Within r²SCAN, cubic ordered Cd0.125Zn0.875Se (space group F-43m) (T = 300 K) is found to have a median heat-carrier MFP of 130 nm, a median vg (heat carriers) of 2.0 km/s and a median phonon scattering time for heat-carrying modes of 66 ps. Within r²SCAN, tetragonal Be2SrN2 (space group I4/mcm) (T = 600 K) is found to have a median heat-carrier MFP of 5.6 nm, a median vg (heat carriers) of 5.2 km/s and a median phonon scattering time for heat-carrying modes of 1.2 ps. rhombohedral SrBaTeSe (space group R3m) (T = 300 K) was studied in r²SCAN+rVV10, where its median heat-carrier MFP equals 28 nm, its median vg (heat carriers) equals 1.7 km/s and its median phonon scattering time for heat-carrying modes equals 14 ps. tetragonal GaInZnTe4 (space group I-4) (T = 300 K) was studied in r²SCAN+rVV10, where its median heat-carrier MFP equals 73 nm, its median vg (heat carriers) equals 1.6 km/s and its median phonon scattering time for heat-carrying modes equals 42 ps. Within r²SCAN, YAl2N3 (space group Cmc21) (at 600 K) is found to have a median heat-carrier MFP of 53 nm, a median vg (heat carriers) of 3.9 km/s and a median phonon scattering time for heat-carrying modes of 12 ps. Within r²SCAN+rVV10, monoclinic Cd2HgSe3 (space group Cc) (T = 300 K) is found to have a median heat-carrier MFP of 7.3 nm, a median vg (heat carriers) of 1.4 km/s and a median phonon scattering time for heat-carrying modes of 6.2 ps. triclinic Fe14O15 (space group P-1) (T = 600 K) was studied in r²SCAN+U, where its median heat-carrier MFP equals 18 nm, its median vg (heat carriers) equals 3.2 km/s and its median phonon scattering time for heat-carrying modes equals 4.4 ps. Within r²SCAN+rVV10, tetragonal Ga2InAg3Se6 (space group I-4) (T = 300 K) is found to have a median heat-carrier MFP of 2.9 nm, a median vg (heat carriers) of 1.2 km/s and a median phonon scattering time for heat-carrying modes of 2.8 ps. Ga(SO4)F (space group P-1) (at 600 K) was studied in r²SCAN, where its median heat-carrier MFP equals 5.2 nm, its median vg (heat carriers) equals 3.1 km/s and its median phonon scattering time for heat-carrying modes equals 1.8 ps. SrIn2SnO6 (space group R-3) (at 300 K) was studied in r²SCAN, where its median heat-carrier MFP equals 57 nm, its median vg (heat carriers) equals 3.2 km/s and its median phonon scattering time for heat-carrying modes equals 16 ps. orthorhombic Ni3O4 (space group Cmmm) (T = 300 K) was studied in r²SCAN+U, where its median heat-carrier MFP equals 59 nm, its median vg (heat carriers) equals 3.8 km/s and its median phonon scattering time for heat-carrying modes equals 14 ps. Within r²SCAN+rVV10, monoclinic Cs2GeSe4 (space group C2/m) (T = 300 K) is found to have a median heat-carrier MFP of 11 nm, a median vg (heat carriers) of 1.3 km/s and a median phonon scattering time for heat-carrying modes of 6.7 ps.